Computed values

The reaction [C6H6N]* + Hf(OtBu)4 → OtBu* + [C6H6N]Hf(OtBu)3 (Hf(OtBu)4 = tetrakis(tert-butoxo)hafnium) at a full inhibitor layer of aniline (bound by aniline → C6H6N* + ½ H2; 5.4 per nm²) on clean (111) surface of copper (lateral cell area 1.48 nm², under 10 Pa of gas) was studied in transition-state theory on optB88-vdW//r2SCAN+rVV10 (remark: not checked against measurements; a surface atom is drawn up, over an unknown barrier; an inhibitor lifts off the surface, over an unknown barrier; an unconfirmed saddle; with estimated vibrations), where its Arrhenius activation energy at 250 °C, relative to the adsorbed state equals 1.68 eV, its log10 k$_{fwd}$ (k$_{fwd}$ in s⁻¹, adsorbed reactant) at 250 °C equals -4.6, its log10 of the backward rate constant (s⁻¹) at 250 °C equals 6.9 and its decadic logarithm of the reaction probability per incident molecule at 250 °C equals -21.8.
a (110)-cut slab of B1-MgO (Fm-3m) with 10 cationic layers and vacuum on both sides (2×2 cell, with 2 × (O replaced by 2 F) on each face per 50 Å² cell) was studied in r2SCAN+rVV10 (remark: the same calculation in HSE06 missed its lab check; the k-mesh can miss a band edge), where its ionization energy from the bulk VBM averaged over both surfaces equals 7.67 eV.
Within r²SCAN, H_i in a-In-Ga-Zn-O (In:Ga:Zn = 5:1:6) (E$_{F}$ at CBM, ½H$_{2}$ as reference state, 162-atom structure no. 2) (remark: a learned potential made the glass; not checked against measurements; the trap may ionise in a larger cell; includes a lasting rearrangement of the glass) is found to have an energy of formation at the most favourable site as a hydroxyl group with two neighbouring trapped electrons (charge -1) of 0.02 eV.
Within rev-vdW-DF2//r2SCAN+rVV10, the reaction W(CO)6 → W(CO)5* + CO* on clean (110) surface of tungsten (simulation cell cross-section 1.13 nm²) (remark: r2SCAN+rVV10 missed its lab check on barriers; a lower path may exist; other bonds change too) is found to have a transition-state level, with the zero of energy at the separated reactants of -4.61 eV.
the gas-phase reaction MoCl5 + Si(OH)(NH2)3 → Mo(OSi(NH2)3)Cl4 + HCl (second reactant: a molecular model of a silanol on nitride; surface modeled: silicon nitride) was studied in r2SCAN-D4//ωB97X-D3(BJ) (remark: not checked against measurements), where its enthalpy change from reactants to products at 298 K equals -55.3 kJ/mol.
Within PBE0-D3(BJ)/SMD//B3LYP-D4, Ge–H bond oxidation in GeH(GeH$_{3}$)$_{2}$-H (Ge cluster model) by aqueous HO$_{2}$⁻ (6 extra explicit waters, c(etchant) = 1 mol/L, oxidation in one step) (remark: this method missed its lab check) is found to have a Gibbs free energy of the reactant complex relative to the separated reactants at 25 °C of 20.8 kJ/mol, a transition-state free energy relative to infinitely separated reactants at 25 °C (Ge–O and H–O bonds form as Ge–H and O–O bonds break) of 108.4 kJ/mol and a Gibbs energy ΔG of the post-reactive complex relative to the reactants at infinite separation (25 °C) of -333.3 kJ/mol.
Within r²SCAN, substitutional N at the O site in low-density amorphous InGaZnO$_{4}$ (ρ = 4.75 g/cm³) (defect charge -1, nitride anion with one Ga–N bond of 1.85 Å and three Zn–N bonds of 1.90, 1.92 and 1.95 Å) (remark: a learned potential made the glass) is found to have a maximum harmonic wavenumber ν̃_max of the defect atoms, host held fixed of 717 cm⁻¹ and a Bader partial charge on that nitrogen of -1.55 e.
Within transition-state theory on r2SCAN+rVV10, the reaction SiH3Me → SiH2Me* + H* (SiH3Me = methylsilane) on bare (100)-oriented Si$_{0.5}$Ge$_{0.5}$ surface reconstructed into a p(2×2) pattern of tilted dimers (lateral cell area 1.22 nm², under 10 Pa of gas) (remark: this method missed its lab check on sticking probabilities; a lower path may exist; one random arrangement of the alloy; the product can fall back, so it assumes a further step that takes 1 s) is found to have a log10(r$_{net}$ / s⁻¹) per site at 150 °C, competing reactions neglected of 2.9, a log10(r$_{net}$ / s⁻¹) per site at 250 °C, competing reactions neglected of 2.6, a log10(r$_{net}$ / s⁻¹) per site at 350 °C, competing reactions neglected of 2.4 and a log10(r$_{net}$ / s⁻¹) per site at 450 °C, competing reactions neglected of 1.6.
Ga$_\text{i}$ migration in AlN (path: the lowest for long-range travel within one plane, charge +1) was studied in GGA-PBEsol (remark: a rival form or path lies close; not checked against measurements), where its lowest principal component of the activation elastic dipole tensor, transition state minus the orientation average of the ground state (positive if the crystal expands) equals -0.6 eV, its intermediate principal value of the saddle-point elastic dipole tensor relative to the orientation-averaged ground state (positive = expansive) equals 2.3 eV and its ΔP$_{max}$, largest principal elastic dipole of the transition state after subtracting the orientation-averaged ground-state dipole (positive for dilatation of the crystal) equals 5.2 eV.
An O atom (neighbours Ga at 1.93 Å (which has 5 O), Zn at 2.02 Å (5 O), In at 2.24 Å (6 O), In at 2.26 Å (6 O)) in amorphous In-Ga-Zn oxide (In:Ga:Zn = 4:2:3) (defect-free, quenched sample 2) was studied in LAK ΔSCF on r2SCAN geometries (remark: not checked against measurements; a learned potential made the glass), where its ΔE$_{B}$(O 1s) with respect to the pristine-film O average equals -0.35 eV.
HCOOH on pristine cubic (bixbyite) Y$_{2}$O$_{3}$(111) (coverage 0.52 per nm², reacted: split into CHO2 (on Y) and H (on O), 1 O-H bond opened) was studied in r2SCAN+rVV10 (remark: other products may be lower), where its adsorption energy with surface reaction, referenced to the gas-phase molecule (exothermic negative) equals -3.45 eV.
Within B3LYP-D4/C-PCM, GeH(SiH$_{3}$)(OH)-H(aq) (before reaction begins at the bond denoted by the dash) is found to have a d(Ge–H) for the bond to the leaving group of 1.544 Å.
the elementary step SiHN(C(CH$_{3}$)(NCH(CH$_{3}$)$_{2}$))(CH(CH$_{3}$)$_{2}$)* → SiN(C(CH$_{3}$)(NCH(CH$_{3}$)$_{2}$))(CH(CH$_{3}$)$_{2}$)* + H* over CoSi$_{2}$(111) with Si termination was studied in r2SCAN+rVV10//rev-vdW-DF2 (remark: not checked against measurements), where its reaction energy at infinite separation of the adsorbed species equals -0.84 eV.
an SnS-type monolayer of GeSe (at +4% biaxial strain, relaxed from a polar start) was studied in r²SCAN (remark: not checked against measurements), where its 2D stress in the armchair direction (tensile positive) equals 0.95 N/m and its 2D normal stress along the zigzag axis (tension positive, compression negative) equals 1.98 N/m.
the gas-phase DEA channel TiF$_{4}$(CO) + e⁻ → TiF$_{4}$⁻ + CO was studied in B2GP-PLYP-D3(BJ)//ωB97X-D3(BJ) (remark: not checked against measurements), where its 0 K thermochemical limit for the reaction equals -1.48 eV.
The silicon-nitrogen pair (Si$_\text{Hf}$–N$_\text{O}$) in monoclinic HfO$_{2}$ (most favourable atomic arrangement for each defect charge) was studied in HSE (remark: not checked against measurements), where its variation in defect formation energy with Fermi level at the top of the valence band, charge state -1, isotropic volume change of -1.5% equals 64 meV, its variation in defect formation energy with Fermi level at the top of the valence band, charge state -1, isotropic volume change of +1.5% equals -38 meV, its strain-induced shift in formation energy under -2% in-plane biaxial strain on (001), q = -1, E$_{F}$ = E$_{VBM}$ equals -204 meV, its strain-induced shift in formation energy under +2% in-plane biaxial strain on (001), q = -1, E$_{F}$ = E$_{VBM}$ equals 78 meV, its ΔE^f (q = -1, E$_{F}$ = E$_{v}$, σ ∥ [100], ε = -1%) equals 15 meV and its ΔE^f (q = -1, E$_{F}$ = E$_{v}$, σ ∥ [100], ε = +1%) equals -8 meV.
Ti on Si's site in beta-Si3N4 [P63/m] (neutral) was studied in GGA-PBEsol (remark: its small supercell probably lowers the symmetry), where its d(Ti–N) for the 3 closest N atoms equals 1.88 Å, its force constant k of the Ti–N stretch (3 nearest N atoms) equals 16.7 eV/Å², its distance between Ti and its 4th closest N neighbour equals 1.89 Å and its bond-stretching force constant k between Ti and its 4th closest N atom equals 15.5 eV/Å².
Within ωB97M(2)//PBE0-D3(BJ), the gas-phase reaction SiMe3(NHEt) → SiHMe3 + HN=CHMe (remark: not checked against measurements) is found to have a reaction enthalpy change, ΔH$_{rxn}$ (298 K) of 144.4 kJ/mol.
Within LAK on r2SCAN geometries, GaN (P63mc) with Se on 2.78% of the N sites (1.2×10²¹ cm⁻³) (periodic array of neutral dopants, at the undoped r2SCAN lattice, no spin-orbit coupling) (remark: not checked against measurements) is found to have a Fermi energy measured from the bottom of the conduction band of 1.272 eV.
Within RPBE on rescaled r2SCAN geometries, a free-standing 0.43 nm diameter [2-1-10] nanowire of WC [P-6m2] (4 atoms per repeat, as W2C2) (remark: partly reconstructed from the ideal cut) is found to have a g(E$_{F}$), electronic density of states per atom at the Fermi level of 0.469 states/(eV atom).
Within HSE06 + Boltzmann transport with a constant mean free path, Ni$_{5}$Ga$_{3}$Sn$_{2}$ [No. 63] (structure optimized with r2SCAN, axes chosen so that b > c > a) (remark: the same calculation in r2SCAN missed its lab check; so anisotropic that a polycrystal's value can lie far from the mean) is found to have a weak-field ordinary Hall coefficient at 295 K with the magnetic field along the a axis of 2.35 ×10⁻¹⁰ m³/C, a weak-field ordinary Hall coefficient at 295 K with the magnetic field along the b axis of 0.295 ×10⁻¹⁰ m³/C, a normal Hall coefficient at 295 K in a weak magnetic field parallel to c (negative for n-type conduction) of 0.380 ×10⁻¹⁰ m³/C and a directional mean of the ordinary Hall coefficient for ω$_{cτ}$ ≪ 1 at 295 K (R$_{H}$ < 0 for electrons) of 1.01 ×10⁻¹⁰ m³/C.
Within r²SCAN, the vacancy-boron pair (V$_\text{N}$–B$_\text{Ga}$) in GaN (q = +3) (remark: such values missed their lab check) is found to have a ΔE$_{B}$(N 1s) relative to the perfect crystal (initial state, mean of 3 atoms 2.0 Å from the defect centre) of 1.53 eV and an initial-state N 1s core-level binding energy shift relative to the pristine crystal for an atom 3.4 Å from the defect center of 1.42 eV.
the gas-phase dissociative ionization e⁻ + InCl(NMe3) → In(NMe3) + Cl⁺ + 2 e⁻ was studied in ωB97M-V//ωB97X-D3(BJ) (remark: not checked against measurements), where its 0 K thermochemical limit for the reaction equals 17.62 eV.
One NO molecule in densified amorphous SiO2 (at one cell's lowest site, centred 2.85 Å from the nearest atom of the undisturbed glass, closest contact N to O 2.70 Å) was studied in r2SCAN+rVV10 (remark: not checked against measurements; the glass is a bond-switching model; the search can miss sites where the gas takes an electron or reacts), where its dissolution energy (referenced to the free gas, negative if favorable) equals -0.31 eV and its zero-point energy correction to the solution energy equals 0.03 eV.
gaseous InF3(PMe3)⁻ (doublet, anion of: trifluoro(trimethylphosphine)indium) was studied in ωB97X-D3(BJ), where its ∠(F–In–P)_max equals 80 degrees.
The reaction Mo(PhEt)2 → Mo(PhEt)* + PhEt* (Mo(PhEt)2 = bis(ethylbenzene)molybdenum) at a full inhibitor layer of butanethiol (bound by BuSH → C4H9S* + ½ H2; 5.6 per nm²) on bare (100) face of TiN (lateral cell area 1.78 nm², under 10 Pa of gas) was studied in transition-state theory on rev-vdW-DF2//r2SCAN+rVV10 (remark: not checked against measurements; a structure isn't fully relaxed; from a constrained structure, not a true saddle; its electronic state is in doubt; the final products' energy is unknown; the inhibitors move aside, over an unknown barrier; the reference layer relaxed to a lower form; with estimated vibrations), where its log10(r$_{net}$ / s⁻¹) per site at 150 °C, competing reactions neglected equals -115.3, its log10(r$_{net}$ / s⁻¹) per site at 250 °C, competing reactions neglected equals -93.6 and its log10(r$_{net}$ / s⁻¹) per site at 350 °C, competing reactions neglected equals -78.8.
the reaction Ru(CO)5(g) + 5/2 O2(g) → Ru(s) + 5 CO2(g) was studied in optB88-vdW//rev-vdW-DF2 (remark: this method missed its lab check, putting depositions too far uphill), where its electronic energy change of the reaction, ΔE equals -12.40 eV, its Δ$_{r}$G at 200 °C, p$_{i}$ = 1 bar for every gas equals -12.75 eV, its Δ$_{r}$G at 300 °C, p$_{i}$ = 1 bar for every gas equals -12.85 eV and its Δ$_{r}$G at 400 °C, p$_{i}$ = 1 bar for every gas equals -12.94 eV.
Within GGA-PBEsol, magnesium segregated at the Cu(111)∥Ru(0001) coincidence interface (one solute atom per 0.72 nm², with Ru strained -2.7% and -2.7% to fit a 13:12 surface-cell match at 16.1° rotation) (remark: not checked against measurements; an idealized interface, with no sites tried inside the Ru) is found to have a solute segregation energy to the lowest-energy site from a substitutional site in bulk Cu (negative if bound) of -0.18 eV.
Al vacancy in PtAl [P213] was studied in r2SCAN + defect scattering theory (remark: not checked against measurements; only the initial slope, as a whole at.% may add far less; spin-orbit coupling would change it), where its dilute-limit defect resistivity per at.% equals 206 μΩ cm per at.%.
NO/Mo(321) (cell cross-section 1.11 nm^2) was studied in optB88-vdW//rev-vdW-DF2 (remark: the surface itself rearranges; lies above a mixture of thinner and denser layers in rev-vdW-DF2), where its average binding energy per adsorbate at 14.4 per nm², with negative meaning bound equals -2.83 eV.
Within HSE06 + Boltzmann transport with a constant mean free path, RbAgF$_{3}$ [No. 140] (crystal structure from r2SCAN) (remark: not checked against measurements) is found to have a transverse orbital magnetoresistance Δρ/ρ at Bλ = 100 T nm (averaged over three axes) of 1.0 %, a transverse orbital magnetoresistance Δρ/ρ at Bλ = 1000 T nm (averaged over three axes) of 38 %, a three-axis-averaged longitudinal orbital magnetoresistance at Bλ = 100 T·nm of 0.52 % and a three-axis-averaged longitudinal orbital magnetoresistance at Bλ = 1000 T·nm of 11 %.
An O atom (bonded to 3 In and 1 Ga at 2.13 to 2.17 Å) in amorphous In-Ga-Zn-O (In:Ga:Zn = 3:1:1) (defect-free quenched configuration #1) was studied in r²SCAN (remark: such values missed their lab check; a learned potential made the glass), where its electric quadrupole coupling constant C_Q of the O-17 nucleus equals 1.90 MHz and its EFG asymmetry parameter η equals 0.89.